Ag [#225], Ti_Ag at the (111) intrinsic stacking fault; DFT-r2SCAN (remark: not checked against measurements); E_seg at the site nearest the fault plane, negative for binding 0.050 eV; segregation energy at the lowest-energy site near the fault (negative = bound) 0.005 eV
AlN [#186], Ge_N at the PSF on the (112̄0) plane, displacement vector 1/2[11̄01], charge state -1; PBEsol on r2SCAN geometries (remark: not checked against measurements); E_seg at the site nearest the fault plane, negative for binding -1.268 eV
BN [#216], Ge_B at the (111) intrinsic stacking fault, net charge +1 e; HSE06 on r2SCAN geometries (remark: not checked against measurements); dopant segregation energy at the site closest to the fault plane, taken from the side of the polar fault with the lower dopant energy, negative values meaning segregation is favored -0.233 eV
Si [#227], K interstitial at the (111) coherent twin boundary, net charge +1 e; HSE06 on r2SCAN geometries (VASP) (remark: not checked against measurements); segregation energy at the lowest-energy site in the fault (negative = bound) -1.563 eV
Cu_Si in CoSi(100) (Co/Si-terminated, site depth 3.0 Å); r2SCAN+rVV10 on rescaled rev-vdW-DF2 geometries (remark: the same calculation in rev-vdW-DF2 missed its lab check on pure metals; the slab may have a lower magnetic state); impurity segregation energy, E(this site) − E(same site type 4.4 Å deep) 0.03 eV
single substitutional Sb impurity in the surface plane of Ti(0001); BEEF-vdW on rescaled rev-vdW-DF2 geometries (remark: the same calculation in rev-vdW-DF2 missed its lab check on pure metals; magnetic, but relaxed without spin; reference state: magnetic, but relaxed without spin); impurity segregation energy, E(this site) − E(same site type 4.5 Å deep) -1.60 eV
InAs [F-43m], C on As's site at the intrinsic stacking fault on (111), charge -1; HSE06 on r2SCAN geometries (VASP) (remark: not checked against measurements; uncertain by about 0.005 eV from the potential step across the fault); dopant segregation energy at the site closest to the fault plane, taken from the side of the polar fault with the lower dopant energy, negative values meaning segregation is favored 0.033 eV; dopant segregation energy at the most favorable site near the fault, taken from the side of the polar fault with the lower dopant energy, negative values meaning segregation is favored 0.007 eV
AlSb [#216], Ge_Al at the (111) intrinsic stacking fault, net charge +1 e; r2SCAN (VASP) (remark: not checked against measurements; uncertain by about 0.005 eV from the potential step across the fault); dopant segregation energy at the site closest to the fault plane, taken from the side of the polar fault with the lower dopant energy, negative values meaning segregation is favored 0.009 eV; dopant segregation energy at the most favorable site near the fault, taken from the side of the polar fault with the lower dopant energy, negative values meaning segregation is favored 0.006 eV
Pt [#225], Li_Pt at the (111) intrinsic stacking fault; RPBE on r2SCAN geometries (remark: not checked against measurements); E_seg at the site nearest the fault plane, negative for binding 0.025 eV; segregation energy at the lowest-energy site near the fault (negative = bound) -0.043 eV
SiC [#186], Ge occupying the Si lattice site at a (4,4)-type quadruple Shockley fault lying in the (0001) plane, 4H stacking, Zhdanov indices ordered towards the Si face, total charge 0 e; PBEsol on rescaled r2SCAN geometries (VASP) (remark: not checked against measurements); E_seg (site nearest the SF plane vs. bulk h site, negative = bound) -0.001 eV
InP [#216], arsenic on a phosphorus site at a coherent twin boundary (CTB) on (111), twinned by rotation, not reflection, net charge 0; PBEsol on r2SCAN geometries (remark: not checked against measurements); E_seg at the site nearest the fault plane, negative for binding -0.002 eV
NiAl [Pm-3m], Ti on Al's site at the antiphase boundary on (110), with a shift of 1/2[1-11], after sliding sideways from the ideal structure; RPBE on r2SCAN geometries (remark: not checked against measurements); E_seg at the site nearest the fault plane, negative for binding -0.091 eV
BAs [#216], Na interstitial at the (111) coherent twin boundary, twinned by rotation, not reflection, net charge +1; HSE06 on r2SCAN geometries (remark: not checked against measurements); minimum segregation energy over sites in the planar fault, for the side of the polar fault on which the defect has the lower energy, negative if bound to the fault -0.679 eV
Cl in place of one Ti atom 2.2 Å below the TiN(100) surface, optimized geometry has Cl off its nominal site; RPBE on rescaled rev-vdW-DF2 geometries (remark: the same calculation in rev-vdW-DF2 missed its lab check on pure metals; metastable, as the impurity lies over 1 eV lower away from the site; reference state: run without spin, though it may be magnetic); impurity segregation energy, E(this site) − E(same site type 4.2 Å deep) 0.64 eV
Zr [P63/mmc], La on Zr's site at the I2 stacking fault on (0001); DFT-r2SCAN (remark: not checked against measurements); E_seg at the site nearest the fault plane, negative for binding -0.272 eV
GaAs [#216], tin at a substitutional arsenic site at the extrinsic stacking fault on the (111) plane, net charge -1 e; HSE06 on r2SCAN geometries (VASP) (remark: not checked against measurements; uncertain by about 0.005 eV from the potential step across the fault); dopant segregation energy at the site closest to the fault plane, taken from the side of the polar fault with the lower dopant energy, negative values meaning segregation is favored 0.004 eV; dopant segregation energy at the most favorable site near the fault, taken from the side of the polar fault with the lower dopant energy, negative values meaning segregation is favored -0.009 eV